Simulation summary

a free-standing (001) film of 6 cation layers cut from monoclinic (P21/c) HfO2, with 1 NH3 taken up on each face per 26 Å² cell
functional: one-shot HSE06 on r2SCAN+rVV10 orbitals and geometries
remark: not checked against measurements
specific surface energy (mean of both faces, relative to the crystal and free NH3 at 0 K): 0.8 J m⁻²
energy with respect to the bulk monoclinic (P21/c) phase and isolated NH3 at 0 K: 230.1 meV per cation
adsorption energy per NH3 relative to the bare film (negative if favorable): -1.280 eV

cubic yttrium oxide in Ia-3, #206, Mg at an interstitial site (Mg_i), in the lowest form on its migration path
functional: r2SCAN
remark: a rival form or path lies close; not checked against measurements
P_min (q = +2, EF at VBM), lowest principal value of the elastic dipole tensor Pij (P > 0 for expansion): 8.3 eV
middle eigenvalue of the elastic dipole tensor, charge state +2, EF at the valence band maximum (positive for lattice expansion): 9.3 eV
highest principal component of the elastic dipole tensor, P_max (charge state +2, Fermi level at the valence band maximum, positive for expansion of the host): 11.6 eV

the aqueous cleavage of the Si-N bond of Si(OH)3-NHCH3 (a cluster model of SiCN) by acid hydrolysis with H3O⁺, 3 further explicit waters, etchant at 1 mol/L, associative path
functional: ωB97M-V/C-PCM//B3LYP-D4
remark: this method missed its lab check
G(reactant complex) − G(separated reactants) at 25 °C: -26.9 kJ mol⁻¹
ΔG‡(TS1) vs. separated reactants (Si–O formation, 25 °C): -22.9 kJ mol⁻¹
relative Gibbs energy of the intermediate adduct (25 °C, separated reactants taken as zero): -23.5 kJ mol⁻¹
Gibbs free energy ΔG at 25 °C of the second transition state, in which the Si–N bond breaks and H is transferred, referenced to infinitely separated reactants: 14.3 kJ mol⁻¹
product-complex free energy at 25 °C, referenced to the free reactants: -94.6 kJ mol⁻¹

gaseous Ru(CO)4(thf), name: tetracarbonyl(tetrahydrofuran)ruthenium
functional: PBE0-D3(BJ)//ωB97X-D3(BJ)
remark: not checked against measurements
vertical IE: 7.63 eV
adiabatic ionisation energy: 6.65 eV
vertical EA: 0.37 eV
adiabatic electron affinity (optimised anion fragmented but still loosely held together): 1.62 eV
vertical detachment energy of the anion (weakly bound fragments): 2.66 eV

reaction SiOCH(CH2N(CH3)2)(CH3)* → dmap* + Si* on Si-terminated NiSi2(111), dmap: 1-dimethylamino-2-propoxide
functional: r2SCAN+rVV10//rev-vdW-DF2
remark: the same calculation in rev-vdW-DF2 missed its lab check; no saddle was found on the path
barrier along the proposed path, relative to the adsorbed reactant: 0.12 eV

clean Al(111), reaction RuO4 → RuO3* + O* (dissociative adsorption), 1.10 nm² cell
functional: RPBE//r2SCAN+rVV10
remark: not checked against measurements; other bonds change too
product energy referenced to the separated reactants: -8.04 eV

RuOF2⁻(g) → RuOF(g) + F⁻(g)
functional: ωB97M-V//ωB97X-D3(BJ)
remark: not checked against measurements; a ground state's spin is unsure
0 K dissociation energy: 3.44 eV

gas-phase reaction MoCl5(OMe2) → MoCl5 + Me2O
functional: PBE0-D3(BJ)
remark: this method missed its lab check
bond-breaking enthalpy at 298 K: 56.6 kJ mol⁻¹
ΔS_rxn at 298 K and 1 bar: 152 J/(mol K)

cubic diamond (carbon), Mo substitutional (Mo_C), net spin 2 μB at charge 0 and 1 μB at charge -1
functional: r2SCAN
remark: such energies were too low in their lab check
vertical luminescence energy for conduction-band electron capture, initial defect charge 0: 0.79 eV
Franck-Condon photoionization energy for electron release from charge -1: 0.85 eV
vertical emission energy for radiative capture of a hole by the defect in charge state -1: 3.51 eV
vertical valence-band-to-defect transition energy, initial charge 0: 3.57 eV

dissociation RhO(Me-amd)* → RhO* + Me-amd* on the Rh(111) surface, Me-amd: N,N'-dimethylacetamidinate
functional: optB88-vdW//rev-vdW-DF2
remark: the same calculation in rev-vdW-DF2 missed its lab check
activation barrier relative to the adsorbed reactant: 0.60 eV

H-covered Si(001)-2×1, reaction SiHCl3(g) + H* → SiHCl2* + HCl(g) (exchange with a surface group; the two bonds swap partners) at a surface Si atom, 2.36 nm² cell
functional: transition-state theory on r2SCAN+rVV10
remark: not checked against measurements
base-10 logarithm of the rate constant (s⁻¹) at 800 °C, with the adsorbed state as the initial state: 3.9

the reaction AlH(N(CH3)2)* → AlH* + N(CH3)2* on Al-terminated Al3Ti(110)
functional: optB88-vdW//rev-vdW-DF2
remark: this method puts whole depositions too far uphill
reaction energy relative to isolated adsorbed species, without coadsorbate interactions: 0.30 eV

two-atom system of uncharged Be and Ag in free space, lowest electronic state found, positive if the Ag end is positive
functional: scalar-relativistic r2SCAN
dipole moment function μ(R) at R = 0.4 Å: -1.42 D
dipole moment function μ(R) at R = 0.45 Å: -1.60 D
dipole moment function μ(R) at R = 0.5 Å: -1.80 D
dipole moment function μ(R) at R = 0.6 Å: -2.61 D
dipole moment function μ(R) at R = 0.7 Å: -4.04 D
dipole moment function μ(R) at R = 0.8 Å: -1.18 D

hexagonal MoP (molybdenum phosphide) in P-6m2, #187, unsupported (10-10) film with a thickness of 0.84 nm, made, 6 atomic layers, unlike faces with the top one P-terminated, 300 K, current along [1-210]
functional: PBEsol on rescaled r2SCAN geometries
remark: not checked against measurements
ballistic conductance divided by width (Gb/W): 7.95 G₀/nm
Sharvin conductance per unit cross section GSh/A: 0.737 ×10¹⁵ S/m²
conductance per unit cross section relative to bulk in the ballistic limit: 1.17
σ/σ_bulk in the constant relaxation time approximation with τ = τ_bulk: 0.668

initially bare Cu(110), after adsorbing 1.4 F per nm², removal of one surface atom as Cu(g), 0.72 nm² cell
functional: r2SCAN+rVV10
remark: not checked against measurements; an upper bound
ΔE_rem (minimum over sites found, any ligands supplied by the surface): 4.64 eV

the reaction SiClI2* → SiClI* + I* on Si-terminated hexagonal MoSi2(10-11)
functional: harmonic transition-state theory on optB88-vdW//rev-vdW-DF2
remark: the same calculation in rev-vdW-DF2 missed its lab check on barriers; the surface itself rearranges
log10(k1/s⁻¹), forward step, T = 200 °C: 11.8
log10(k1/s⁻¹), forward step, T = 300 °C: 12.0
log10(k1/s⁻¹), forward step, T = 400 °C: 12.1
log10 of the site-normalized backward rate constant in s⁻¹ at unit coverages, 300 °C: 4.3